WC run on zinc-blende Si0.5Ge0.5 in F-43m, uniaxially strained by +2.25% along [110] finished: lowest optical phonon at the zone centre (negative if imaginary) = 399.3 cm⁻¹
PBEsol run on orthorhombic TaPt in Pmma, uniaxially strained by -1% along [001] finished: lowest optical phonon at the zone centre (negative if imaginary) = 68.43 cm⁻¹
r2SCAN run on cubic SrAlF6 in Fm-3m, in the CaAlF6 lattice finished: lowest optical phonon at the zone centre (negative if imaginary) = -106.7 cm⁻¹
PBEsol run on tetragonal ZnAl2Se4 (zinc aluminum selenide) in P-42m finished: lowest optical phonon at the zone centre (negative if imaginary) = 80.63 cm⁻¹, mean lattice thermal conductivity at 300 K = 9.528 W/(m K), lattice thermal conductivity across the c axis at 300 K = 10.36 W/(m K), lattice thermal conductivity along the c axis at 300 K = 7.857 W/(m K), mean lattice thermal conductivity at 300 K with a single isotope of each element = 9.983 W/(m K)
PBEsol run on tetragonal Cr4Ru in I4/m, biaxially strained by +2% in the (001) plane, cell otherwise fixed finished: lowest optical phonon at the zone centre (negative if imaginary) = 141.9 cm⁻¹
MACE-MPA-0 (machine-learned potential) run on hexagonal YHf2Al6 in P6/mmm finished: lowest optical phonon at the zone centre (negative if imaginary) = 83.08 cm⁻¹
PBEsol run on chalcopyrite ZnSnAs2 in I-42d, +1% biaxial strain in the (001) plane finished: lowest optical phonon at the zone centre (negative if imaginary) = 59.88 cm⁻¹
PET-MAD-S 1.6 (machine-learned potential) run on tetragonal ordered Ta2W0.5Mo0.5 in P4/mmm finished: lowest optical phonon at the zone centre (negative if imaginary) = 69.23 cm⁻¹
r2SCAN run on Cu2GaAlO4 in P-3m1, at 8 GPa finished: lowest optical phonon at the zone centre (negative if imaginary) = 29.95 cm⁻¹, mean lattice thermal conductivity at 300 K = 51.01 W/(m K), lattice thermal conductivity across the c axis at 300 K = 46.13 W/(m K), lattice thermal conductivity along the c axis at 300 K = 60.78 W/(m K), mean lattice thermal conductivity at 300 K with a single isotope of each element = 52.03 W/(m K)
rVV10 run on trigonal TaTiMoS6 in P3m1 finished: lowest optical phonon at the zone centre (negative if imaginary) = 20.71 cm⁻¹
HSE12s run on L21 MnCo2Al, -0.8% biaxial strain parallel to (001) (remark: doubtful) finished: lowest optical phonon at the zone centre (negative if imaginary) = 174.5 cm⁻¹
PET-OMat-S (machine-learned potential) run on 3R-copper(I) aluminate, +0.5% biaxial strain parallel to (10-10) finished: lowest optical phonon at the zone centre (negative if imaginary) = 147.6 cm⁻¹, mean lattice thermal conductivity at 300 K = 46.27 W/(m K), lattice thermal conductivity across the c axis at 300 K = 40.23 W/(m K), lattice thermal conductivity along the c axis at 300 K = 58.35 W/(m K), mean lattice thermal conductivity at 300 K with a single isotope of each element = 46.81 W/(m K); vs expt.: unstrained CuAlO2 (delafossite, R-3m): thermal conductivity = 3.5 W/(m K) (298 K), thermal conductivity = 3.5 W/(m K) (298 K, bulk material)